Computed values

| Crystal | System | Method | Remark | IR intensity per cell with the field normal to the surface [km/mol] |
|---|---|---|---|---|
| clean Si(001)-2×1 | band of the bend of SiH bonded to two Cl and Ge (the higher in wavenumber of 2 such; one mode per cell) at the reacting site after the step SiH2Cl2(g) → SiHCl2* + H* (at neighbouring atoms of two dimers in one row (bare Ge and bare Ge)), 2.4 nm² cell | DFT (PBEsol) | not checked against measurements; the product may have lower forms | 7.7 |
| SiO2(101) (α-cristobalite, 4.9 NH2/nm²) | band of the Si-N stretch of NH2 bonded to Si (mixed with the motion of the slab's own bonds; one mode per cell) at the reacting site after the step N-H* + Hf(NEtMe)4 → N-Hf(NEtMe)3* + HNEtMe, 1.6 nm² per periodic cell | r²SCAN+rVV10 | not checked against measurements; one of several forms of this termination; the product may have lower forms | 4.0 |